Task: estimate the PBEsol result for KRhF6 (R-3) (-1% biaxial strain in the (10-10) plane).
Answer: DOS near EF (about ±0.2 eV) 0.824 states/eV per atom, electron spin polarization in an energy window around EF -99.98 %, largest local magnetic moment (spin contribution) 1.160 μB, strain energy per atom 0.750 meV per atom and direction-averaged in-plane stress σip (positive for tension) -0.369 GPa

Task: estimate the HSE06 result for CoNiAs (P4/nmm) (remark: doubtful: the cells may be in different spin or electronic states, so their differences needn't come from the stated change).
Answer: DOS near EF (about ±0.2 eV) 0.217 states/eV per atom

Q: What does r2SCAN+SOC give for LaMg5 (F-43m)?
A: The DOS near EF (about ±0.2 eV) is 0.517 states/eV per atom.

Q: What does optB86b-vdW give for trigonal Al3Cu2Rh (P-3m1)?
A: The DOS near EF (about ±0.2 eV) is 0.234 states/eV per atom.

Q: What does HISS give for monoclinic Ta2Se3 (P21/m) ((100)-plane biaxial strain: -1.5%)?
A: The DOS near EF (about ±0.2 eV) is 0.256 states/eV per atom, the strain energy per atom is 5.557 meV per atom and the direction-averaged in-plane stress σip (positive for tension) is -2.732 GPa.

Task: estimate the BEEF-vdW result for TaNbSi3C5 (P3m1) (-1% uniaxial strain along [1-100]).
Answer: DOS near EF (about ±0.2 eV) 0.367 states/eV per atom, strain energy per atom 1.358 meV per atom and σ_uniaxial (tensile > 0) -3.459 GPa

Task: estimate the r2SCAN+SOC result for tetragonal PbPd2Sc2 (P4/mbm) (+3% biaxial strain in (110), no Poisson relaxation).
Answer: DOS near EF (about ±0.2 eV) 0.539 states/eV per atom

Task: estimate the HISS result for Ni3CuAl2 (P3m1) (-1.2% biaxial strain in the (11-20) plane).
Answer: DOS near EF (about ±0.2 eV) 0.343 states/eV per atom, strain energy per atom 2.832 meV per atom and direction-averaged in-plane stress σip (positive for tension) -3.207 GPa

Task: estimate the r2SCAN+rVV10 result for orthorhombic SnSi4C3Ge2 (Imm2) ((100)-plane biaxial strain: +1%).
Answer: DOS near EF (about ±0.2 eV) 0.147 states/eV per atom, strain energy per atom 1.016 meV per atom and direction-averaged in-plane stress σip (positive for tension) 1.096 GPa

Task: estimate the PBEsol result for orthorhombic AlWO4 (Cmmm) (+1.5% biaxial strain in (001), no Poisson relaxation).
Answer: DOS near EF (about ±0.2 eV) 0.231 states/eV per atom, strain energy per atom 8.119 meV per atom and direction-averaged in-plane stress σip (positive for tension) 8.406 GPa

Task: estimate the HSE06 result for trigonal Co2Ag2In3Sb3 (P3m1).
Answer: DOS near EF (about ±0.2 eV) 0.371 states/eV per atom

Q: What does PBEsol give for rutile MoO2 ((110)-plane biaxial strain: -0.75%)?
A: The DOS near EF (about ±0.2 eV) is 0.646 states/eV per atom, the electron spin polarization in an energy window around EF is 36.28 %, the largest local magnetic moment (spin contribution) is 1.157 μB, the strain energy per atom is 2.417 meV per atom and the direction-averaged in-plane stress σip (positive for tension) is -4.238 GPa.

Task: estimate the AM05 result for SrMgAg5 (I-4m2) (+0.5% biaxial strain in the (001) plane).
Answer: DOS near EF (about ±0.2 eV) 0.390 states/eV per atom

Task: estimate the r2SCAN result for tetragonal Cr4W4Ta (I4/mmm) (+2% biaxial strain in (001), no Poisson relaxation).
Answer: DOS near EF (about ±0.2 eV) 0.496 states/eV per atom and direction-averaged in-plane stress σip (positive for tension) 12.03 GPa

Q: What does r2SCAN give for trigonal Sn4CoAuPd2 (P-3m1)?
A: The DOS near EF (about ±0.2 eV) is 0.553 states/eV per atom.

Q: What does r2SCAN+rVV10 give for Co3CuAg4 (P3m1)?
A: The DOS near EF (about ±0.2 eV) is 0.546 states/eV per atom, the electron spin polarization in an energy window around EF is -51.35 % and the largest local magnetic moment (spin contribution) is 2.099 μB.

Task: estimate the r2SCAN+SOC result for tetragonal BiCuSb (I4mm) (remark: doubtful).
Answer: DOS near EF (about ±0.2 eV) 0.469 states/eV per atom and average Fermi velocity 8.428 10⁵ m/s

Task: estimate the OFR2 result for cubic PdRuCr6 (Pm-3).
Answer: DOS near EF (about ±0.2 eV) 1.199 states/eV per atom

Q: What does OFR2 give for PtAl3 (P63/mmc) (remark: doubtful)?
A: The DOS near EF (about ±0.2 eV) is 0.440 states/eV per atom.

Task: estimate the r2SCAN result for tetragonal Ga5NiMg (P4/mmm).
Answer: DOS near EF (about ±0.2 eV) 0.341 states/eV per atom, shear modulus (VRH average) 13.29 GPa, VRH Young's modulus 37.75 GPa, elastic stiffness constant C11 136.2 GPa, elastic stiffness constant C12 48.86 GPa and elastic stiffness constant C13 58.29 GPa

Q: What does r2SCAN give for BaNi3 (R-3m) (+1.5% biaxial strain in the (0001) plane)?
A: The DOS near EF (about ±0.2 eV) is 0.854 states/eV per atom, the average Fermi velocity is 3.046 10⁵ m/s, the strain energy per atom is 6.384 meV per atom and the direction-averaged in-plane stress σip (positive for tension) is 3.510 GPa.

Q: What does r2SCAN give for tetragonal Al2CuMo (P4/mmm) ((100)-plane biaxial strain: +2.4%)?
A: The DOS near EF (about ±0.2 eV) is 0.604 states/eV per atom, the average Fermi velocity is 3.640 10⁵ m/s, the strain energy per atom is 7.489 meV per atom and the direction-averaged in-plane stress σip (positive for tension) is 3.626 GPa.

Task: estimate the LDA result for tetragonal Ni4PdCo2Pt (P-4m2).
Answer: DOS near EF (about ±0.2 eV) 1.287 states/eV per atom, electron spin polarization in an energy window around EF -64.63 % and largest local magnetic moment (spin contribution) 1.761 μB

Task: estimate the LDA result for D022 Pd3Ta.
Answer: DOS near EF (about ±0.2 eV) 0.368 states/eV per atom and average Fermi velocity 5.199 10⁵ m/s